{"formula": "surface-hydroxylated m-HfO2(-111) (2.3 OH_t and 2.3 OH_br per nm²)", "case": "surface Hf atom (bonded to 6 O, and to Cl of the adsorbate; 2.0 Å below the adsorbate-free surface's top heavy atom) beside reacted SiMe3Cl (split into C3H9Si (on O) and Cl (on Hf)), surface concentration Γ = 0.76 nm⁻²", "xc": "r2SCAN on r2SCAN+rVV10 geometries", "remark": "other products may be lower", "ground-state Bader charge of Hf [e]": 2.62, "q_Bader(Hf) with the core hole (hole charge included) [e]": 2.74}